First-principles data

first intermediate in H3PO4-induced Ti–O bond rupture in water for a Ti(OH)F2–OTi(OH)3 cluster representing TiO2, 3 further explicit waters, etchant at 1 mol/L, a path on which the metal first binds the new group; at this point: with the bond whole and a new group other than water on the metal
functional: B3LYP-D4/C-PCM
r(Ti–O_leaving): 1.772 Å

gas-phase protolysis Ti(N(CH3)2)3Cp + CH3OH → Ti(N(CH3)2)3(CH3O) + CpH
functional: ωB97X-D3(BJ)
d(Ti–O) of the new bond in the first product: 1.82 Å
Ti-O Mayer BO (bond formed, product 1): 0.89
net atomic charge of Ti in the first product by Hirshfeld partitioning: 0.53 e
distance between the newly bonded H and C atoms in the second product: 1.11 Å
Mayer bond order of the second product's new hydrogen–carbon bond: 0.92

the gas-phase protolysis TiI4 + CH3CH2OH → Ti(CH3CH2O)I3 + HI
functional: ωB97X-D3(BJ)
d(Ti–O) of the new bond in the first product: 1.71 Å
Ti-O Mayer BO (bond formed, product 1): 1.21
net atomic charge of Ti in the first product by Hirshfeld partitioning: 0.30 e
distance between the newly bonded H and I atoms in the second product: 1.61 Å
Mayer bond order of the second product's new hydrogen–iodine bond: 0.99

fourth intermediate in the aqueous cleavage of the Ti-O bond of TiF3-OSi(OH)3 (a cluster model of a silicate of Ti) by H2O2 (keeping its O-O bond), 3 further explicit waters, etchant at 1 mol/L, a path on which the metal first binds the new group; at this point: with the bond whole and a new group other than water on the metal
functional: B3LYP-D4/C-PCM
r(Ti–O_leaving): 2.434 Å

intermediate species in Ti–O bond rupture via HCl attack on Ti(OH)3-OTi(OH)3 (a molecular model of TiO2) in aqueous medium, 3 further explicit waters, etchant at 1 mol/L, its parts already together, a path on which the metal first binds the new group; at this point: with the bond whole and a new group other than water on the metal
functional: B3LYP-D4/C-PCM
r(Ti–O_leaving): 1.933 Å
d(Ti–Cl) of the new bond: 2.412 Å
∠(new ligand–central atom–leaving group): 156 deg

TS2 (Ti–O bond cleavage, TiO2 model cluster Ti(OH)F2-OTi(OH)3, aqueous HF + H3O⁺ etchant), 3 further explicit waters, etchant at 1 mol/L, its parts already together, a path on which the metal first binds the new group; at this point: 2 H transfers
functional: B3LYP-D4/C-PCM
r(Ti–O_leaving): 1.958 Å
imag. freq. (abs. value): 726 cm-1